First-principles data

formula; space group; system; functional; remark; result
Na2AgAuF4; Pm; -; SOGGA; -; average volume per atom 13.6 A^3/atom
Mg2SeTe; I-42d, no. 122; -; HSE06 hybrid DFT; -; calculated energy band gap 3.22 eV
CrF6Zn; R-3, no. 148; under uniaxial strain of -2.4% in the [0001] direction; HSE06 hybrid DFT; -; magnetization M 0.25 μ_B/atom
PbLaZnNbO6; R3; -; DFT (PBEsol); -; "v_t (polycrystal) 2.459 km s⁻¹; Debye temperature Θ_D from the average sound velocity 350.0 K"
Pt2YZn3; Cmmm, no. 65; -; r2SCAN+SOC; -; density of states N(E) averaged over approximately E_F ± 0.4 eV 0.441 states/eV per atom
NbMoSi; Ima2; -; DFT (PBEsol); -; average volume per atom 15.1 A^3/atom
hafnium molybdate (HfMo2O8); P-3m1, no. 164; (0001) biaxial strain, ε = -3.6%; vdW-DF2; -; calculated E_g^dir 3.157 eV
FLuSe; P4/nmm, no. 129; -; DFT (PBEsol); doubtful; "ε_∞ (isotropic average) 7.226; direction-averaged n(0) 2.688"
In5NiTi; P4/mmm, no. 123; -; WC; -; density of states N(E) averaged over approximately E_F ± 0.2 eV 0.646 states/eV per atom
BIn3P4; Pmm2, no. 25; cell parameters taken from Ga3BP4; HSE06 hybrid DFT; -; calculated E_g^dir 0.791 eV
O9Sn2Sr3Ti; P-3m1, no. 164; -; r2SCAN+D3(BJ)-ATM; -; "ε_∞ (isotropic average) 4.269; direction-averaged n(0) 2.066; birefringence (n_e − n_o) -0.011"
AsCl3F2Fr2O; Cm, no. 8; -; PET-MAD-S 1.6 (machine-learned potential); -; "highest Γ-point phonon frequency of the simulation cell 819.0 cm^-1; mixing enthalpy with respect to I4mm Fr2AsOF5 and I4mm Fr2AsOCl5 27.67 meV/atom"
GaMgNi2; P4/mmm, no. 123; -; r2SCAN meta-GGA; -; "density of states N(E) averaged over approximately E_F ± 0.2 eV 0.564 states/eV per atom; average v_F 4.587 10⁵ m/s"
Ti; P6/mmm; -2.4% uniaxial strain along [1-100]; AM05; doubtful: the average over energy may be far from the value at the Fermi level itself, and can even change the other way; density of states N(E) averaged over approximately E_F ± 0.2 eV 0.990 states/eV per atom
AgAu3La; Imm2, no. 44; -; DFT (PBEsol); -; "density of states N(E) averaged over approximately E_F ± 0.4 eV 0.396 states/eV per atom; highest Γ-point phonon frequency of the simulation cell 189.0 cm^-1"
CuGePO; R3m; -; DFT (PBEsol); -; lowest optical phonon frequency at Γ (imaginary shown as negative) 37.81 cm^-1